Simulation summary

When Hf<sub>2</sub>MnPd<sub>9</sub> in #123 is calculated with LDA, the DOS near E<sub>F</sub> (about ±0.4 eV) is 0.509 states/eV per atom, the spin polarisation in the vicinity of the Fermi level is 16.78 % and the largest on-site spin moment is 3.828 μ_B.
We ran r2SCAN on a substitutional Li impurity at the Cu site in CaY<sub>2</sub>Cu in #123 (1 in every 8 substituted) and found that its DOS near E<sub>F</sub> (about ±0.4 eV) is 1.058 states/eV per atom.
We ran r2SCAN+D3(BJ)-ATM on L12 TiAl<sub>3</sub> in #221 and found that its DOS near E<sub>F</sub> (about ±0.4 eV) is 0.509 states/eV per atom.
We ran PBEsol on a substitutional Sn impurity at the Al site in Nb<sub>2</sub>Cr<sub>3</sub>Al in #166 (1 in every 4 substituted) and found that its DOS near E<sub>F</sub> (about ±0.4 eV) is 0.663 states/eV per atom.